First-principles data

[r²SCAN] Cu2Al2TeS3 in C2, no. 5: bulk modulus B = 77 GPa
[HSE06] BaCa2O3 in P-3m1: theoretical energy band gap = 3.85 eV
[r²SCAN] CaBe2As2 in P-3m1: shear modulus of elasticity = 55 GPa, tensile modulus = 132 GPa
[r²SCAN] BaFe2H6 in P6/mmm (remark: the magnetic order is undecided): magnetic moment = 0.00 μB/atom
[the RPA on the volume (on PBEsol's orbitals)] Na3LaO3 in Pm-3m, no. 221: RPA atomic volume = 16.60 Å³/atom
[r²SCAN] Th2TcAl3 in P63/mmc, no. 194, (10-10) slab: work function Φ = 3.07 eV
[r2SCAN+DMFT at 600 K, paramagnetic] CaNi2O4 in Cmcm: largest equal-time local moment along one axis in DMFT = 1.38 μB, largest persistent on-site moment along one axis in the paramagnetic DMFT solution = 0.85 μB, DMFT band gap in the paramagnetic phase = 0.0 eV
[r2SCAN+rVV10] ZnInSbSe in R3m, no. 160: calculated density = 5.48 g/cc, E_compound − E_competing phases = 136 meV per atom, crystal binding energy relative to isolated atoms = 2.84 eV atom⁻¹